Simulation summary

K2GeSe3 [P-1] was studied in r2SCAN, where its density equals 3.36 g/cm3, its E_compound − E_competing phases equals -14 meV per atom and its cohesive energy equals 3.21 eV per atom. When K2GeSe3 (P-1) is measured, the density is 3.48 g/cm³ (triclinic, directly measured density).

hexagonal BaAgZn [P63/mmc] was studied in r2SCAN, where its density equals 5.95 g/cm3, its E_compound − E_competing phases equals 19 meV per atom, its cohesive energy equals 2.38 eV per atom and its DOS at the Fermi level equals 0.70 per eV per atom.

Within r2SCAN, tetragonal Ba2InO3I [P4/nmm] is found to have a density of 5.96 g/cm3, an E_compound − E_competing phases of -1 meV per atom and a cohesive energy of 4.70 eV per atom.

Within r2SCAN+rVV10, monoclinic Na2SeO4 [P21/c] is found to have a density of 3.84 g/cm3, an E_compound − E_competing phases of 222 meV per atom and a cohesive energy of 3.64 eV per atom. As measured, Na2SeO4 (orthorhombic, Fddd) has a density of 3.21 g/cm³.